Formula; Case; Method; Remark; C 1s XPS chemical shift vs. gas-phase Al(CH3)2Cl (its C bonded to 3 H and Al) [eV]; ΔEIS(C 1s) vs. C bonded to 3 H and Al in gaseous AlMe2Cl [eV]; Final-state part of the C 1s binding-energy shift vs. C bonded to 3 H and Al in gas-phase AlMe2Cl [eV]
(2×1)-reconstructed Si(100) surface with each dimer atom capped by one F; "C atom (bonded to 3 H and Al; one of 2 alike) of intact adsorbed AlMe2Cl, coverage 0.85 per nm²"; r2SCAN ΔSCF on r2SCAN+rVV10 geometries; "not checked against measurements; at best metastable, as a reacted form is lower"; -0.84; 0.20; -1.04